bare Ni(111) substrate, ordered monolayer of the carboxylic acid C5H10O2 (R-COOH → RCOO* + ½ H2, R = butyl), packing density 5.5 molecules/nm², 2 per supercell | BEEF-vdW on rev-vdW-DF2 geometries (remark: not checked against measurements; uncertain by about 0.2 μB) | change in the ferromagnetic slab's spin moment on coating 0.2 μB per molecule
bare Co(0001) substrate, ordered monolayer of the phosphonic acid C18H39O3P (R-PO(OH)2 → RPO3* + H2, R = octadecyl), packing density 3.81 molecules/nm², 1 per supercell | optB88-vdW on rev-vdW-DF2 geometries (remark: not checked against measurements; uncertain by about 0.2 μB) | change in the ferromagnetic slab's spin moment on coating 0.1 μB per molecule